| compound | symmetry | functional | average LO phonon energy [meV] | electronic dielectric constant used for the polaron calculation | static dielectric constant ε_0 in the Fröhlich polaron model |
|---|---|---|---|---|---|
| CdZn3Se4 | P-43m, No. 215 | DFT-r2SCAN | 29 | 6.46 | 9.7 |